bare tetragonal SrTiO3(001), TiO2-ended, ordered monolayer of the carboxylic acid C11H5F17O2 (R-COOH → RCOO* + H*, R = 1H,1H,2H,2H-perfluorodecyl, H* on a surface anion), 3.3 molecules/nm², 1 per cell / BEEF-vdW on rev-vdW-DF2 geometries (remark: not checked against measurements) / average reaction energy per adsorbate (uncoated surface and gas as reference, negative = favourable): -2.66 eV
a-In–Ga–Zn–O with cation ratio In:Ga:Zn = 2:1:1, In atom (bonded to 6 O; 3.39 Å from the defect) at interstitial H (charge +1; as a hydroxyl; nearest metals Ga at 2.3 Å, In at 2.6 Å, In at 2.8 Å, Ga at 3.1 Å and In at 3.2 Å) / r²SCAN (remark: such values missed their lab check, which had only other elements; a learned potential made the glass; includes a lasting rearrangement of the glass) / ¹¹⁵In C_Q: -248 MHz / quadrupole asymmetry parameter η: 0.84
Ti-for-Ni substitution at the (111) twin interface in MnP-type NiSi, Ni substitutional site, 2.5 Å off the boundary plane, 1 solute/1.14 nm² / r²SCAN (remark: not checked against measurements) / segregation energy E_seg (zero: solute substituting in bulk NiSi, negative: bound): -0.43 eV
bare amorphous HfO2, surface Hf atom (bonded to 5 O, and to O of the adsorbate; 1.9 Å below the adsorbate-free surface's top heavy atom) beside reacted EtOH (split into C2H5O (on Hf) and H (on O)), coverage 0.84 per nm² / PBEsol ΔSCF on r2SCAN+rVV10 geometries (remark: its lab check passed, but had no case like this; one small patch, and a learned potential made the glass; its calibration, in a metal, may not carry over; other products may be lower; less sure for a transition metal in a compound) / Hf 4f7/2 binding energy (referenced to the vacuum level of the adsorbate-free surface, calibrated to one measured line): 21.25 eV
interstitially incorporated Rh in amorphous Zn₂SiO₄, defect charge 0, energetically preferred site of each cell, arithmetic mean over cells / DD-PBE0 on r2SCAN geometries (remark: not checked against measurements; a learned potential made the glass; the glass settled further in some cells) / solution energy with a gas-phase Rh atom as reference: -1.95 eV
alpha-Al2O3 (space group R-3c), Ga on Al's site next to interstitial H, net spin 0 μB at charge +1 and 1 μB at charge 0, in a metastable form at charge 0 / r²SCAN (remark: one charge is never the lowest (negative U); from an extrapolated curve; such values missed their lab check) / Franck–Condon relaxation energy in charge state 0 after a vertical transition from charge state +1: 1.64 eV / S_HR in charge state 0, from the geometry of charge state +1: 29
transfer of one hydrogen atom from HCOOH* to the surface, leaving HCOO*, on Ru(101̄5) initially covered with 1.8 EtCp groups/nm², simulation cell of 1.69 nm² in the surface plane / harmonic transition-state theory on r2SCAN+rVV10//rev-vdW-DF2 (remark: the same calculation in rev-vdW-DF2 missed its lab check on clean surfaces' barriers; an adsorbed state may be short-lived) / log10 of the forward rate constant in s⁻¹ at 200 °C: 9.1 / log10 of the forward rate constant in s⁻¹ at 300 °C: 9.9 / log10 of the forward rate constant in s⁻¹ at 400 °C: 10.4
amorphous indium gallium oxide with an atomic In:Ga ratio of 3:1, In atom (bonded to 5 O; 3.75 Å from the defect) at an O vacancy holding two H (charge 0; as two H on metals; the missing O was bonded to 2 In and 2 Ga; nearest metals Ga at 1.8 Å, In at 2.3 Å, Ga at 2.5 Å, In at 2.6 Å and Ga at 3.5 Å) / r²SCAN (remark: such values missed their lab check, which had only other elements; a learned potential made the glass) / ¹¹⁵In C_Q: -249 MHz / quadrupole asymmetry parameter η: 0.69
tetragonal ZnMgSe₂ (space group P4̄m2), Si substitutional on Mg, ordered alloy / r2SCAN+rVV10 with HSE06 band edges (remark: the host's gap may be too narrow) / (0/2+) defect level above the top of the valence band: 1.97 eV / (0/2+) defect level below the bottom of the conduction band: 0.98 eV
gaseous BMe2(CH2SiMe3), name: dimethyl(trimethylsilylmethyl)borane / r2SCAN-D4//ωB97X-D3(BJ) (remark: this method's mean absolute error is over its lab check's limit) / IP_vert: 9.31 eV
PtF₃* → PtF₂* + F* on Pt(111) / RPBE//rev-vdW-DF2 / transition-state energy relative to the adsorbed reactant: 1.13 eV
monolayer CuAlP₂S₆ in the CuInP₂S₆ structure, uniform polarization reversal at fixed lattice, starting with the dipole pointing up, s is the path length over all atoms / r2SCAN+rVV10 (remark: not checked against measurements) / electrostatic potential jump across the slab at s = 0.26 Å, top minus bottom vacuum: 0.55 V / electrostatic potential jump across the slab at s = 0.52 Å, top minus bottom vacuum: 0.43 V / electrostatic potential jump across the slab at s = 0.78 Å, top minus bottom vacuum: 0.30 V / electrostatic potential jump across the slab at s = 1.02 Å, top minus bottom vacuum: 0.16 V / electrostatic potential jump across the slab at s = 1.3 Å, top minus bottom vacuum: 0.00 V
amorphous indium zinc oxide with an atomic In:Zn ratio of 5:1, O atom (bonded to 2 In and 2 Zn; 1.84 Å from the defect) at an O vacancy holding two H (charge +2; as one H on metal and a hydroxyl; the missing O was bonded to 2 In and 1 Zn; nearest metals Zn at 1.8 Å, In at 2.2 Å, In at 2.5 Å, In at 3.4 Å and In at 3.4 Å) / r²SCAN (remark: not checked against measurements; a learned potential made the glass; without the cell's charged background, about 0.2 eV higher per unit of positive charge; with the core hole its sign may differ) / initial-state chemical shift of the O 1s binding energy from its mean in the defect-free film: 0.49 eV / initial-state O 1s core-level shift (CLS) from the same atom's binding energy in the pristine structure: 0.38 eV
wurtzite-type Al₀.₆₇Sc₀.₃₃N with yttrium substituted on 16.7% of the cation sites, film orientation (0001), biaxial strain -2%, one Al₂₄Sc₁₆Y₈N₄₈ SQS, switching path: uniform, via layered hexagonal / LDA / spontaneous polarization P_s (half the switched charge along c): 101.3 μC cm⁻²
Ge(100)-(2×1):H with H–Ge–Ge–H dimers, Zn atom (in C2H5Zn; bonded to C, and to Ge of the surface) of the adsorbed product of the step Ge-H* + ZnEt2 → Ge-ZnEt* + C2H6, surface coverage 0.78 nm⁻² / r2SCAN on r2SCAN+rVV10 geometries (remark: the product may have lower forms) / Zn Bader charge (ground state): 0.55 e / q_Bader(Zn) with the core hole (hole charge included): 0.90 e / Bader electrons gained by the adsorbate upon core-hole creation (overestimates the charge transfer): 0.52
O interstitial at SiO₂/polar GaN interfaces, 0.2 Å into the GaN from interface 1, the Ga face, (0001), of GaN against SiO2, bonded to 4 Ga at charge +2, bonded to 3 Ga at charge -2 / HSE (remark: one site in one model; the defect moves or rebonds away from this site; its depth differs with its charge) / total spin magnetization in charge state +2: 2 μB / minimum bond length at the O atom (O–Ga bond), charge state +2: 1.930 angstrom / IAO charge of the O atom, charge state +2: -0.70 e / largest atomic Hirshfeld spin population, on N, charge state +2: 0.78 μB
Ti–O cleavage reaction TiF₃–OSi(OH)₃ + HF + H₃O⁺ in water (titanium silicate cluster model), 3 additional explicit water molecules, 1 M preassociated etchant, incoming ligand binds to the metal first / ωB97M-V/SMD//B3LYP-D4 (remark: this method missed its lab check; includes the metal's uptake of water; the metal may hold too few waters; forms with a further bridge, which can be much lower, were left out) / Gibbs free energy of the product complex relative to the separated reactants at 25 °C: -38.8 kJ/mol
a-In–Ga–Zn–O with cation ratio In:Ga:Zn = 3:2:1, O atom (bonded to 2 In and 1 Ga; 3.01 Å from the defect) at interstitial H (charge +1; as a hydroxyl; nearest metals Ga at 2.4 Å, In at 2.5 Å, In at 2.8 Å, In at 2.9 Å and In at 3.0 Å) / r²SCAN (remark: not checked against measurements; a learned potential made the glass; without the cell's charged background, about 0.2 eV higher per unit of positive charge; with the core hole its sign may differ) / initial-state chemical shift of the O 1s binding energy from its mean in the defect-free film: 0.24 eV / initial-state O 1s core-level shift (CLS) from the same atom's binding energy in the pristine structure: 0.04 eV
tetragonal Ti₂CN (space group I4₁/amd), Sn interstitial, ordered alloy / RPBE on r2SCAN geometries (remark: not checked against measurements; it pushes an atom of N off its site) / solution energy of Sn relative to bulk Sn: 11.88 eV
SiF4 adsorbed on Ir(100) / r2SCAN+rVV10//rev-vdW-DF2 (remark: the same calculation in rev-vdW-DF2 missed its lab check on binding energies) / ΔG_ads (harmonic approximation, 200 °C, 10 Pa): 0.75 eV / ΔG_ads (harmonic approximation, 300 °C, 10 Pa): 0.96 eV / ΔG_ads (harmonic approximation, 400 °C, 10 Pa): 1.17 eV
amorphous indium gallium oxide with an atomic In:Ga ratio of 1:2, H atom (of a hydroxyl; nearest O at 0.994 and 1.62 Å; its O has Ga at 1.91 Å (which has 4 O), Ga at 2.27 Å (6 O), In at 2.59 Å (6 O)) at an O vacancy holding two H (charge +2; as one H on metal and a hydroxyl; the missing O was bonded to 2 In and 1 Ga; nearest metals Ga at 1.9 Å, In at 2.3 Å, In at 2.4 Å, In at 3.4 Å and Ga at 3.5 Å) / LAK on r2SCAN geometries (remark: such values missed their lab check, which had only other elements; a learned potential made the glass; includes a lasting rearrangement of the glass) / ²H NMR quadrupolar coupling parameter C_Q: 0.204 MHz / quadrupole asymmetry parameter η: 0.10
PH* dissociation to H* and P* on the Al-terminated NiAl(100) surface / harmonic transition-state theory on rev-vdW-DF2 (remark: this method missed its lab check on barriers) / log10 of the forward rate constant in s⁻¹ at 200 °C: 5.5 / log10 of the forward rate constant in s⁻¹ at 300 °C: 6.8 / log10 of the forward rate constant in s⁻¹ at 400 °C: 7.7 / lg(k_rev/s⁻¹) at 300 °C, site-normalised, unit coverages: 0.9
L10 TiAl(101) / 7.2 O atoms per nm² / L10 TiAl(101) junction, aligned leads with parallel close-packed rows, layers given bottom to top / PBEsol + Landauer transport (remark: the same calculation in r2SCAN missed its lab check on sharp joins of pure metals; an idealized interface; its magnetic state is unsure) / spin-up specific resistance: 3.92 fΩ m² / specific resistance of the spin-down channel: 3.92 fΩ m²
wurtzite AlN (space group P63mc), Hf on Al's site next to Hf on Al's site, charge +1, spin 1/2, about Cs symmetry, nucleus: N with 2 Al at 1.85 to 1.87 Å and 2 Hf at 2.05 Å, 2.05 Å from the atom with the most spin / HSE / isotropic hyperfine parameter A_iso of ¹⁴N: 0.82 MHz / nitrogen-14 anisotropic hyperfine parameter (A∥ − a)/2: 2.55 MHz / ¹⁴N nuclear quadrupole coupling constant: 0.92 MHz / η: 0.00 / net spin within the atom's Voronoi cell: 0.068 electrons / N_p↑ − N_p↓ in the atom's PAW sphere: 0.017 electrons